First-principles data

Within r2SCAN+rVV10, Ti2AsF (space group P4mm) is found to have a highest magnetic moment on any atom of 0.64 μ_B, a μ_0M of 0.08 T, an abs(P(E_F)) of 45 % and a ferromagnetic stabilization energy relative to the lowest competing magnetic order of 5 meV per magnetic atom.
monoclinic BaGe2O4 (space group P2_1/c) was studied in DFT-r2SCAN, where its energy above the lowest-energy combination of other phases equals 62 meV atom⁻¹ and its cohesive energy E_c equals 5.15 eV per atom.
Pt4CuSb3 (space group P63/mmc) was studied in r2SCAN+rVV10, where its ρ equals 13.38 g/cm³, its energy above the lowest-energy combination of other phases equals 21 meV atom⁻¹, its cohesive energy E_c equals 4.97 eV per atom and its D(E_F) equals 0.40 per eV per atom.
tetragonal Ba3Ti2S6 (space group I4/mmm) was studied in DFT-HSE06, where its magnetization M equals 0.00 μB/atom.